* trigonal Sc3Sb2Se (P-3m1, trigonal): r2SCAN meta-GGA shear modulus 46 GPa, Young's modulus 114 GPa
* Ca3Ta6O11 (P-3m1): r²SCAN+rVV10 shear modulus 66 GPa, Young's modulus 178 GPa
* rhombohedral Sr3CoIrO6 (R-3c, rhombohedral): r2SCAN meta-GGA shear modulus 45 GPa, Young's modulus 121 GPa
* triclinic Li5Fe3Sb2O10 (P1, triclinic): r²SCAN+U shear modulus 45 GPa, Young's modulus 115 GPa
* orthorhombic Sr2GeS4 (Ama2, orthorhombic): r2SCAN meta-GGA shear modulus 19 GPa, Young's modulus 49 GPa
* tetragonal CuCd2BS4 (I-4, tetragonal): r2SCAN meta-GGA shear modulus 31 GPa, Young's modulus 84 GPa
* TiTaC2 (I41/amd): r2SCAN meta-GGA shear modulus 225 GPa, Young's modulus 542 GPa
* cubic Ti3Ga3C (Fd-3m, cubic): r2SCAN meta-GGA shear modulus 88 GPa, Young's modulus 219 GPa
* cubic TaMn3Ni12 (Im-3m, cubic): r2SCAN meta-GGA shear modulus 100 GPa, Young's modulus 257 GPa
* NaTl-type LiCd (Fd-3m): r2SCAN meta-GGA shear modulus 18 GPa, Young's modulus 47 GPa
* orthorhombic Ta6Mo5Ir (Immm, orthorhombic): r2SCAN meta-GGA shear modulus 110 GPa, Young's modulus 289 GPa
* cubic KPdP (P2_13, cubic): r2SCAN meta-GGA shear modulus 21 GPa, Young's modulus 57 GPa
* trigonal Hf4CN (P-3m1, trigonal): r2SCAN meta-GGA shear modulus 69 GPa, Young's modulus 181 GPa
* trigonal Ni7Cu2 (P-31m, trigonal): r2SCAN meta-GGA shear modulus 91 GPa, Young's modulus 237 GPa
* quartz-type GaPO4: r2SCAN meta-GGA shear modulus 29 GPa, Young's modulus 71 GPa
* hexagonal AcPt3 (P6_3/mmc, hexagonal): r2SCAN meta-GGA shear modulus 53 GPa, Young's modulus 144 GPa
* MgAlCrO4 (Imma): r2SCAN meta-GGA shear modulus 93 GPa, Young's modulus 240 GPa
* orthorhombic GeAs2 (Pbam, orthorhombic): r²SCAN+rVV10 shear modulus 18 GPa, Young's modulus 44 GPa
* tetragonal Sr2Ca2As2O (I4/mmm, tetragonal): r2SCAN meta-GGA shear modulus 43 GPa, Young's modulus 103 GPa
* KNaSmTaO5 (P4/nmm): r2SCAN meta-GGA shear modulus 43 GPa, Young's modulus 110 GPa
* orthorhombic GdRu2Al10 (Cmcm, orthorhombic): r2SCAN meta-GGA shear modulus 78 GPa, Young's modulus 193 GPa
* tetragonal NdFe2Ge2 (I4/mmm, tetragonal): r2SCAN meta-GGA shear modulus 55 GPa, Young's modulus 140 GPa
* rhombohedral Zr3Al4C6 (R-3m, rhombohedral): r2SCAN meta-GGA shear modulus 143 GPa, Young's modulus 346 GPa
* hexagonal Sr(SH)Br (P6_3mc, hexagonal): r²SCAN+rVV10 shear modulus 8 GPa, Young's modulus 21 GPa